Calculated properties

Ba3Y2O5F2 in I4/mmm
functional: DFT-r2SCAN
shear modulus of elasticity: 38 GPa
elastic modulus: 100 GPa

zinc-blende CuCl in F-43m
functional: r2SCAN+rVV10
shear modulus of elasticity: 8 GPa
elastic modulus: 23 GPa
experiment: shear modulus = 8.78 GPa (zincblende, Hill average from single-crystal stiffnesses, ultrasonic pulse), Young's modulus = 24.8 GPa

SrAg6Ge2 in P4/mmm
functional: DFT-r2SCAN
shear modulus of elasticity: 27 GPa
elastic modulus: 72 GPa

InAlBi2 in I-42d
functional: DFT-r2SCAN
shear modulus of elasticity: 21 GPa
elastic modulus: 54 GPa

YPd4Al8 in I4/mmm
functional: DFT-r2SCAN
shear modulus of elasticity: 79 GPa
elastic modulus: 198 GPa

YNiSi3 in Cmmm
functional: DFT-r2SCAN
shear modulus of elasticity: 94 GPa
elastic modulus: 226 GPa

Mg2ZnN2 in I4/mmm
functional: DFT-r2SCAN
shear modulus of elasticity: 63 GPa
elastic modulus: 162 GPa

BaAu in Pnma
functional: DFT-r2SCAN
shear modulus of elasticity: 13 GPa
elastic modulus: 34 GPa

Ca2Cu2Si in Immm
functional: DFT-r2SCAN
shear modulus of elasticity: 34 GPa
elastic modulus: 85 GPa

MoPd8 in I4/mmm
functional: DFT-r2SCAN
shear modulus of elasticity: 70 GPa
elastic modulus: 187 GPa

Ca3TeO6 in R-3
functional: DFT-r2SCAN
shear modulus of elasticity: 51 GPa
elastic modulus: 133 GPa

MgZrN2 in R-3m
functional: DFT-r2SCAN
shear modulus of elasticity: 134 GPa
elastic modulus: 325 GPa

LiRh2Bi in Fm-3m
functional: r2SCAN+rVV10
shear modulus of elasticity: 27 GPa
elastic modulus: 77 GPa

Tl3S2 in P21/m
functional: r2SCAN+rVV10
shear modulus of elasticity: 7 GPa
elastic modulus: 20 GPa

AgHg2InSe4 in I-42m
functional: r2SCAN+rVV10
shear modulus of elasticity: 12 GPa
elastic modulus: 33 GPa

Mn3SnC in Pm-3m
functional: DFT-r2SCAN
shear modulus of elasticity: 62 GPa
elastic modulus: 153 GPa

Ti2SnO6 in Pbcn
functional: r2SCAN+U+rVV10
shear modulus of elasticity: 100 GPa
elastic modulus: 260 GPa

Li2Ca2P6O18·8H2O in P-1
functional: r2SCAN+rVV10
shear modulus of elasticity: 21 GPa
elastic modulus: 55 GPa

Sr2Cu(SeO3)2Cl2 in P21/c
functional: DFT-r2SCAN
shear modulus of elasticity: 27 GPa
elastic modulus: 69 GPa

LaNiRhIn in Pmma
functional: r2SCAN+rVV10
shear modulus of elasticity: 27.6 GPa
elastic modulus: 75 GPa

CaLaFeSbO6 in P1
functional: r2SCAN+U
shear modulus of elasticity: 58 GPa
elastic modulus: 154 GPa

Cu2ZnGeTeS3 in P1
functional: r2SCAN+rVV10
shear modulus of elasticity: 34 GPa
elastic modulus: 88 GPa

KDy2Cu3S5 in Cmcm
functional: r2SCAN+rVV10
shear modulus of elasticity: 37.1 GPa
elastic modulus: 93.5 GPa

TlSc4S3 in P63/mmc
functional: DFT-r2SCAN
shear modulus of elasticity: 51 GPa
elastic modulus: 129 GPa

ZrCu2P2 in P-3m1
functional: DFT-PBEsol
shear modulus of elasticity: 62 GPa
elastic modulus: 163 GPa

Cu2SnSe2S in Cmc21
functional: DFT-r2SCAN
shear modulus of elasticity: 26 GPa
elastic modulus: 69.5 GPa

Ag3BiTe3 in R-3
functional: r2SCAN+rVV10
shear modulus of elasticity: 15 GPa
elastic modulus: 40 GPa

ZnSeO4 in F-43m
functional: DFT-r2SCAN
shear modulus of elasticity: 7 GPa
elastic modulus: 21 GPa

NdNi4Al6 in P-6m2
functional: DFT-r2SCAN
shear modulus of elasticity: 66 GPa
elastic modulus: 169 GPa

V3Co3Ga2 in Pn-3m
functional: DFT-PBEsol
shear modulus of elasticity: 89 GPa
elastic modulus: 235 GPa

Mn2RhC in P63/mmc
functional: DFT-r2SCAN
shear modulus of elasticity: 96 GPa
elastic modulus: 248 GPa

SmFe2H6 in P6/mmm
functional: DFT-r2SCAN
shear modulus of elasticity: 63 GPa
elastic modulus: 157 GPa